We ran r2SCAN on the FeBaP (100) surface [P4/nmm, no. 129] (9.5 Å thick film) and found that its density of states within about 0.2 eV of the Fermi level is 0.934 states/eV per atom.